First-principles data

[r2SCAN] Li2Mo3Ir15 in C2/m: TD-DFT reflectivity R at λ = 58.4 nm = 31.0 %, TD-DFT reflectivity R at λ = 30.4 nm = 2.28 %, 1/α at 58.4 nm (TDDFT) = 3.9 nm, 1/α at 30.4 nm (TDDFT) = 10.6 nm
[LDA] MoTc3Al2B4 in Amm2: TD-DFT reflectivity R at λ = 58.4 nm = 34.1 %, TD-DFT reflectivity R at λ = 30.4 nm = 0.72 %, 1/α at 58.4 nm (TDDFT) = 7.1 nm, 1/α at 30.4 nm (TDDFT) = 15.6 nm
[LDA] lithium aluminium chloride in I-4: TD-DFT reflectivity R at λ = 58.4 nm = 5.6 %, TD-DFT reflectivity R at λ = 30.4 nm = 0.20 %, 1/α at 58.4 nm (TDDFT) = 14.6 nm, 1/α at 30.4 nm (TDDFT) = 497.6 nm, absorption length ratio L_abs(30.4 nm)/L_abs(58.4 nm) = 34.1
[LDA] Os₂Rh in Cmcm: TD-DFT reflectivity R at λ = 58.4 nm = 35.4 %, TD-DFT reflectivity R at λ = 30.4 nm = 1.52 %, 1/α at 58.4 nm (TDDFT) = 3.7 nm, 1/α at 30.4 nm (TDDFT) = 17.6 nm
[r2SCAN] lithium chloride in Pnma: TD-DFT reflectivity R at λ = 58.4 nm = 5.3 %, TD-DFT reflectivity R at λ = 30.4 nm = 0.17 %, 1/α at 58.4 nm (TDDFT) = 16.5 nm, 1/α at 30.4 nm (TDDFT) = 531.6 nm, absorption length ratio L_abs(30.4 nm)/L_abs(58.4 nm) = 32.2
[r2SCAN] YReB₄ in Pbam: TD-DFT reflectivity R at λ = 58.4 nm = 19.5 %, TD-DFT reflectivity R at λ = 30.4 nm = 1.79 %, 1/α at 58.4 nm (TDDFT) = 9.5 nm, 1/α at 30.4 nm (TDDFT) = 25.9 nm
[LDA] Li₃AlCl₆ in R3: TD-DFT reflectivity R at λ = 58.4 nm = 5.0 %, TD-DFT reflectivity R at λ = 30.4 nm = 0.17 %, 1/α at 58.4 nm (TDDFT) = 15.8 nm, 1/α at 30.4 nm (TDDFT) = 561.5 nm, absorption length ratio L_abs(30.4 nm)/L_abs(58.4 nm) = 35.4
[r2SCAN] titanium monoboride in Pnma: TD-DFT reflectivity R at λ = 58.4 nm = 24.1 %, TD-DFT reflectivity R at λ = 30.4 nm = 1.46 %, 1/α at 58.4 nm (TDDFT) = 12.4 nm, 1/α at 30.4 nm (TDDFT) = 10.0 nm
[LDA] Li₂TcCl₆ in P-31m: TD-DFT reflectivity R at λ = 58.4 nm = 11.4 %, TD-DFT reflectivity R at λ = 30.4 nm = 0.27 %, 1/α at 58.4 nm (TDDFT) = 9.1 nm, 1/α at 30.4 nm (TDDFT) = 87.1 nm, absorption length ratio L_abs(30.4 nm)/L_abs(58.4 nm) = 9.6
[r2SCAN] scheelite-type barium tungsten oxide: TD-DFT reflectivity R at λ = 58.4 nm = 7.5 %, TD-DFT reflectivity R at λ = 30.4 nm = 0.67 %, 1/α at 58.4 nm (TDDFT) = 7.8 nm, 1/α at 30.4 nm (TDDFT) = 28.2 nm
[LDA] Ba2Mn2SbAsF2 in P4mm: TD-DFT reflectivity R at λ = 58.4 nm = 5.0 %, TD-DFT reflectivity R at λ = 30.4 nm = 0.30 %, 1/α at 58.4 nm (TDDFT) = 10.8 nm, 1/α at 30.4 nm (TDDFT) = 41.7 nm
[r2SCAN] LiAl₄B₃ in P-3m1: TD-DFT reflectivity R at λ = 58.4 nm = 7.2 %, TD-DFT reflectivity R at λ = 30.4 nm = 0.25 %, 1/α at 58.4 nm (TDDFT) = 47.8 nm, 1/α at 30.4 nm (TDDFT) = 175.7 nm
[r2SCAN] aluminium antimonate in Cmmm: TD-DFT reflectivity R at λ = 58.4 nm = 21.9 %, TD-DFT reflectivity R at λ = 30.4 nm = 1.05 %, 1/α at 58.4 nm (TDDFT) = 6.1 nm, 1/α at 30.4 nm (TDDFT) = 15.9 nm
[r2SCAN] HCl in Cmc21: TD-DFT reflectivity R at λ = 58.4 nm = 6.9 %, TD-DFT reflectivity R at λ = 30.4 nm = 0.23 %, 1/α at 58.4 nm (TDDFT) = 12.9 nm, 1/α at 30.4 nm (TDDFT) = 332.1 nm, absorption length ratio L_abs(30.4 nm)/L_abs(58.4 nm) = 25.8
[r2SCAN] ThUB₂₄ in P4/mmm: TD-DFT reflectivity R at λ = 58.4 nm = 34.0 %, TD-DFT reflectivity R at λ = 30.4 nm = 1.84 %, 1/α at 58.4 nm (TDDFT) = 6.8 nm, 1/α at 30.4 nm (TDDFT) = 34.0 nm
[r2SCAN] RuBe₃ in Pmmn: TD-DFT reflectivity R at λ = 58.4 nm = 22.1 %, TD-DFT reflectivity R at λ = 30.4 nm = 0.59 %, 1/α at 58.4 nm (TDDFT) = 9.4 nm, 1/α at 30.4 nm (TDDFT) = 32.1 nm